Calculated properties

crystal	space group	case	functional	exfoliation energy from HSE06 with the Tkatchenko–Scheffler correction [meV/Å²]
Au₂(SeO₃)₂(SeO₄)	Cmc2₁	scheme: MBD-FI, parts: layers	HSE06+TS (on r2SCAN+rVV10's structures)	27.3